{"compound": "B1 magnesium selenide", "system": "holes", "method": "PBEsol on HSE06 bands + SOC", "density of states mass of all valleys at 300 K [m_e]": 1.5, "effective density of states at 300 K [×10¹⁹ per cm³]": 4.5, "modelled Seebeck coefficient at 1e18 per cm3 at 300 K [μV/K]": 500, "modelled highest power factor at 300 K [μW/(cm K²)]": 5.5, "electronic permittivity": 6.00, "static permittivity": 18.0}
{"compound": "CrVMoO7", "space_group": "P-1", "method": "r2SCAN+U and HSE06", "electronic permittivity": 4.02, "ionic permittivity": 3.97, "refractive index": 2.00, "birefringence": 0.132, "reflectance below the gap": 0.112, "electronic polarisability [Å³ per formula unit]": 16.7}